Q: What does r2SCAN+rVV10 give for the etch step (*Ge)3GeF + H2O(g) → (*Ge)3Ge(OH) + HF(g) (H2O replacing F) on Ge(111) capped by a monolayer of F, one on each topmost Ge (1.25 nm² slab cell)?
A: The Ge-O separation at the saddle point (bond formed in the reaction) is 1.97 Å, the F-H separation at the saddle point (bond formed in the reaction) is 1.47 Å, the O-H separation at the saddle point (bond broken in the reaction) is 1.03 Å, the Ge-F separation at the saddle point (bond broken in the reaction) is 2.29 Å and the lower bound on ν‡, the imaginary frequency at the saddle point is 196 cm-1.